DFT results

crystal & case & theory & remark & result \\
\hline
an antiparallel bilayer of CdCl2 in AbC AcB stacking & sites lettered from the bottom, anions in capitals & optB86b-vdW & not checked against measurements & calculated band gap 3.70 eV \\
hydroxylated (101) face of α-cristobalite SiO₂ with 4.9 OH nm⁻² present as single silanols & gain peak (mostly the O-H stretch of weakly hydrogen-bonded OH bonded to Si; the lower in wavenumber of 2 such) in the infrared difference spectrum (after less before, reacting groups only, field normal to the surface, 20 cm-1 line width) of the step O-H* + HfCp2Me2 → O-Hf(C5H5)2Me* + CH4, A_cell = 1.6 nm² & r2SCAN+rVV10 & such values missed their lab check in r2SCAN+rVV10; the product may have lower forms & harmonic wavenumber 3635 cm-1 \\